Calculated properties

We ran LDA on orthorhombic CrAg5 (Cmmm) and found that its density of states within about 0.2 eV of the Fermi level is 0.352 states/eV per atom, its spin polarisation near the Fermi level is -12.19 % and its largest spin moment on one atom is 3.970 μB.
When trigonal Hf2TaS5Te (P3m1) (+1.6% biaxial strain in the (0001) plane, other dimensions held) is calculated with rVV10, the density of states within about 0.2 eV of the Fermi level is 0.415 states/eV per atom and the mean in-plane stress, positive in tension is 2.284 GPa.